Computed values

Formula, System, Method, Remark, Result
the reaction HCOOH* → HCO* + OH* on Mo(110) precovered with 1.7 PhEt per nm², "1.75 nm² cell, PhEt: ethylbenzene", r²SCAN+rVV10//rev-vdW-DF2, the same calculation in rev-vdW-DF2 missed its lab check on clean surfaces' barriers; the search may have missed a lower arrangement of the layer, activation barrier from the adsorbed reactant 0.41 eV; reverse activation barrier from the separately adsorbed products 1.86 eV
C2H5* → CH3* + CH2* on the Si-terminated C49-TiSi2(021) surface (a < c < b), -, RPBE//rev-vdW-DF2, -, activation barrier from the adsorbed reactant 2.17 eV